formula & case & method & (2+/3+) triple donor level above the valence band [eV] & (+/2+) double donor level above the valence band [eV] \\
\hline
c-In2O3 & In-site Mo (Mo(In)) & r²SCAN & 1.06 & 1.70 \\